When cubic CdFeCs$_{2}$C$_{6}$N$_{6}$ (Fm$\bar{3}$m) (under an applied pressure of 2 GPa) is calculated with LAK, the V/N is 19.1 Å3/atom. We ran PET-OMAD-S (machine-learned potential) on orthorhombic CuScCaTe$_{3}$ (Cmcm) and found that its minimum optical phonon frequency ω$_{min}$ at the Γ point (imaginary modes negative) is 44.39 cm⁻¹. We ran PET-OMAD-S (machine-learned potential) on tetragonal AlCuNi$_{2}$ (P4/mmm) and found that its C44 is 125.0 GPa, its Voigt-Reuss-Hill Poisson ratio ν$_{VRH}$ is 0.298, its speed of sound (longitudinal, polycrystalline) is 6.011 km s⁻¹, its polycrystalline transverse sound velocity is 3.227 km s⁻¹ and its elastic-constant Debye temperature T$_{D}$ is 480.1 K. We ran MACE-MPA-0 (machine-learned potential) on Ga3B4P7 (I-4m2) and found that its Hill-averaged shear modulus G$_{H}$ is 54.66 GPa, its VRH Young's modulus is 139.3 GPa, its C11 is 168.8 GPa, its C12 is 40.62 GPa, its C13 is 83.74 GPa and its C33 is 186.5 GPa. When Cu3Au-type CdPt$_{3}$ ((001) in-plane biaxial strain of +1.6%, no out-of-plane cell relaxation) is calculated with DFT-r2SCAN, the average nearest-neighbor distance ⟨d$_{NN}$⟩ is 2.854 Å, the shortest bond length from Pt to its first coordination sphere is 2.854 Å and the maximum first-shell bond length around platinum is 2.876 Å. We ran DFT-r2SCAN on tetragonal La$_{2}$GeMoO$_{8}$ (I$\bar{4}$) (+0.8% equibiaxial strain in (001)) and found that its a-axis length is 5.334 Å, its c-axis lattice parameter is 11.61 Å, its crystallographic density D$_{x}$ is 5.774 g cm⁻³, its average nearest-neighbor distance ⟨d$_{NN}$⟩ is 1.902 Å, its shortest bond length from Ge to its first coordination sphere is 1.785 Å and its maximum first-shell bond length around germanium is 1.785 Å. We ran PET-OMAD-S (machine-learned potential) on La4S2TeSeH4 (C2/m) and found that its V/N is 19.0 Å3/atom. We ran DFT-r2SCAN on monoclinic AlBiCaO$_{4}$ (C2/m) and found that its electron effective mass is 0.58 mₑ.